ordered SrTe0.5Se2.5 [Cmm2] was studied in r2SCAN, where its hole mass (harmonic mean over directions) equals 0.704 m_e, its median energy of the optical transitions equals 3.790 eV and its energy of mixing from SrTe3 and SrSe3 in the P-421m structure equals -26.73 meV/atom. Within OFR2, BaSn5Te6 [C2/m] is found to have a hole mass (harmonic mean over directions) of 0.116 m_e. A nanosheet of ordered GaSe0.75S0.25 [Cm] (2 layers) was studied in LDA, where its hole mass (harmonic mean over directions) equals 2.504 m_e. Ag1 Cl4 F2 Fr1 Sn1 [C2] was studied in PBEsol, where its hole mass (harmonic mean over directions) equals 3.067 m_e, its shear modulus (Hill average) equals 4.05 GPa, its Young's modulus (Hill average) equals 10.64 GPa, its highest zone-centre vibration of the computed cell equals 518.1 cm⁻¹, its Poisson's ratio (Hill average) equals 0.314 and its longitudinal speed of sound in a polycrystal equals 1.943 km/s. HfSn2S3Se3 [R3] was studied in optPBE-vdW, where its hole mass (harmonic mean over directions) equals 0.359 m_e. A sheet of NaH3O2 [Pbca] (2 layers) was studied in HISS (remark: doubtful), where its hole mass (harmonic mean over directions) equals 5.886 m_e. Within HSE06, ordered WTe1.25S0.75 [Cm] is found to have a hole mass (harmonic mean over directions) of 1.282 m_e. Within r²SCAN+D3(BJ), a sheet of GaS2 [P-1] (2 layers) is found to have a hole mass (harmonic mean over directions) of 3.068 m_e. Within r²SCAN+D3(BJ), ordered In0.5Ga0.5AlSe3 [Cm] (remark: doubtful) is found to have a hole mass (harmonic mean over directions) of 0.763 m_e. Within MS1, Ca2 N3 Nb1 [C2/c] is found to have a hole mass (harmonic mean over directions) of 0.582 m_e. CaMoO4 [P2/c] was studied in PBEsol (remark: doubtful), where its hole mass (harmonic mean over directions) equals 1.938 m_e. Within HSE06, La5YC3Se3 [Cm] (remark: doubtful) is found to have a hole mass (harmonic mean over directions) of 0.782 m_e. ordered MgSe0.25Te0.75 [Amm2] was studied in PBEsol, where its hole mass (harmonic mean over directions) equals 0.435 m_e, its shear modulus (Hill average) equals 12.42 GPa, its Young's modulus (Hill average) equals 33.65 GPa, its Poisson's ratio (Hill average) equals 0.355, its longitudinal speed of sound in a polycrystal equals 3.868 km/s and its transverse speed of sound in a polycrystal equals 1.835 km/s. Within LAK, Cs1 Rb2 S2 Se2 Ta1 [Fmm2] is found to have a hole mass (harmonic mean over directions) of 1.630 m_e. Sc4Se3S3 [C2/m] was studied in r²SCAN+D3(BJ), where its hole mass (harmonic mean over directions) equals 0.869 m_e. Within WC, ordered AlP0.2Sb0.8 [Imm2] is found to have a hole mass (harmonic mean over directions) of 0.300 m_e.